DFT results

Mg₃K₂F₈ (C2/m)
functional: r2SCAN
electron DOS mass mde: 0.60 mₑ
300 K effective density of conduction-band states NC: 1.2e+19 cm^-3
energy difference between the first and second conduction bands: 3.00 eV
effective hole mass: 17 mₑ
hole density-of-states effective mass: 26 mₑ
effective density of states at the valence band edge at 300 K: 3.3e+21 cm^-3